We ran Stillinger-Weber (force field) on trigonal Hg₂Zn₆S₇Se (P3m1, #156) and found that its shear modulus (VRH average) is 27.02 GPa, its E_Hill is 73.17 GPa, its second-order elastic constant C11 is 124.1 GPa, its second-order elastic constant C12 is 64.13 GPa, its second-order elastic constant C13 is 62.36 GPa and its second-order elastic constant C33 is 126.4 GPa.
We ran HISS on cubic LaFeO₃ (remark: doubtful: it includes the strain energy of another functional's geometry) and found that its relative energy vs. the P4/mbm polymorph is 46.15 meV per atom.
When monoclinic Cd₂InSn (P2₁/m, #11) (on the lattice of Ag2InSn) is calculated with rMS-RPBEl, the N(E) within ~0.4 eV of EF is 0.370 states/eV per atom.
We ran SevenNet-0 (machine-learned potential) on orthorhombic La₅P₄As (Immm, #71) and found that its ΔHf is -1.6 eV atom⁻¹.
We ran HSE06+D3 on monoclinic C₈H₄N₂O₂ (P2₁/c, #14) and found that its avg. NN distance at the O site (2 neighbors) is 1.366 angstrom.
We ran PBEsol on orthorhombic Ni₃AuCu₂In₂ (Amm2, #38) and found that its N(E) within ~0.2 eV of EF is 0.505 states/eV per atom.
When rhombohedral Ag₂MnSeO₆ (R3, #146) (spins parallel) is calculated with WC+U, the net spin moment is 0.3 μB/atom.
We ran PBEsol on hexagonal Ca₅MgSe₆ (P6̄2m, #189) and found that its average volume per atom is 30 Å3/atom.
When hexagonal ZrNiSi (P6₃mc, #186) is calculated with r2SCAN, the N(E) within ~0.2 eV of EF is 0.242 states/eV per atom.
We ran TASK on tetragonal LiGaSe₂ (P4̄m2, #115) and found that its CBM effective mass is 0.24 m_e.
We ran LDA on tetragonal Ca₇Sb₃O₂ (I4/mmm, #139) and found that its N(E) within ~0.4 eV of EF is 0.422 states/eV per atom.
We ran optB88-vdW on cubic TaRuFeAl (F4̄3m, #216) and found that its lowest optical phonon frequency at Γ (imaginary shown as negative) is 182.6 cm⁻¹.
We ran WC on Zn3N2 (R-3c) and found that its N(E) within ~0.2 eV of EF is 0.050 states/eV per atom.
When cubic NaMoGa₂F₆ (Fm3̄m, #225) is calculated with PBEsol, the net spin moment is 0.3 μB/atom.
When BaSrGe2Se4 (P2/m) (on the lattice of BaSrSn2Se4) is calculated with HSE06, the theoretical lowest direct band-gap energy E_dir is 1.991 eV.
When triclinic Sr₄Cu₄TeSSe₄ (P1̄, #2) is calculated with r2SCAN, the hole effective mass (harmonic mean over directions) is 0.427 m_e.
We ran GAM on inverse Heusler Fe₂CoSi (F4̄3m, #216) (+2% biaxial strain in the (001) plane) and found that its N(E) within ~0.2 eV of EF is 0.704 states/eV per atom, its average Fermi velocity is 3.587 10⁵ m/s, its spin polarisation near the Fermi level is -41.12 %, its largest atomic spin magnetic moment is 2.813 μ_B, its E_strain is 6.458 meV per atom and its average in-plane stress (tensile positive) is 5.163 GPa.
We ran PBE0 on monoclinic ScGa₂AlN₄ (Pm, #6) (at 2 GPa) and found that its theoretical band gap Eg is 4.8 eV.
We ran PBEsol+D3(BJ) on tetragonal Al₅As₄Bi (I4̄, #82) and found that its hole effective mass (harmonic mean over directions) is 0.194 m_e.
We ran r2SCAN on Pb2FeSbO6 (Fm-3m) (remark: not the ground state) and found that its CBM effective mass is 0.54 m_e.
When tetragonal Sr₂CaPBi (P4/mmm, #123) (at 6 GPa) is calculated with HSE06, the relative volume change is -12.39 %.
We ran r2SCAN+D3(BJ) on trigonal Ta₂VS₆ (P3̄1m, #162) and found that its N(E) within ~0.2 eV of EF is 0.325 states/eV per atom, its spin polarisation near the Fermi level is 32.97 % and its largest atomic spin magnetic moment is 1.984 μ_B.
We ran PBE0 on tetragonal Li₂GeBr₄ (I4/mmm, #139) and found that its average volume per atom is 30 Å3/atom.
When monoclinic Sr₂GaP₂O₈F₂ (P2₁/c, #14) is calculated with mBEEF, the theoretical band gap Eg is 0.0 eV.
We ran HSE06+D3(BJ) on monoclinic Y₆SiC₂I₆ (C2/m, #12) and found that its theoretical lowest direct band-gap energy E_dir is 1.160 eV.
When a two-dimensional crystal of ScSbSe₃ (+1.6% biaxial strain in its plane) is calculated with PBEsol, the theoretical band gap Eg is 1.0 eV.
We ran rVV10 on tetragonal LaTa₂Si₂C (P4/mmm, #123) and found that its ΔHf is -0.5 eV atom⁻¹.
We ran PET-OMat-S (machine-learned potential) on orthorhombic NbPt (Pnma, #62) and found that its ΔHf is -0.5 eV atom⁻¹.
We ran rev-vdW-DF2 on monoclinic Al₂InGaSe₂S₂ (Cm, #8) (Cm order with 67% unlike pairs) (remark: doubtful: it relaxed to a cell whose proportions differ from the given one's by over 8%) and found that its average volume per atom is 24 Å3/atom.
When orthorhombic Mg₃YLu₂Rh₂Au (Amm2, #38) is calculated with PET-OMat-S (machine-learned potential), the lowest optical phonon frequency at Γ (imaginary shown as negative) is 65.63 cm⁻¹.
We ran PBEsol on Co4PtNi4 (I4/mmm) and found that its average volume per atom is 11 Å3/atom.
When A15 Nb₃Al (Pm3̄n, #223) (at 4.5 GPa) is calculated with WC, the average volume per atom is 17 Å3/atom.